Calculated properties

O DB (two Hf backbonds) + H near the a-HfO₂/ML-MoS₂ interface, z = 1.5 Å into amorphous HfO₂, with z = 0 at interface 2 | r2SCAN+rVV10 (remark: one site in one model; a lower structure may be missing; not checked against measurements) | binding energy (positive if bound) relative to interstitial H 5.4 Å into the amorphous HfO2 (Fermi level at the VBM of monolayer MoS2): 0.42 eV | binding energy (positive if bound) relative to interstitial H 5.4 Å into the amorphous HfO2 (Fermi level at mid-gap of monolayer MoS2): 0.63 eV | binding energy (positive if bound) relative to interstitial H 5.4 Å into the amorphous HfO2 (Fermi level at the CBM of monolayer MoS2): 0.63 eV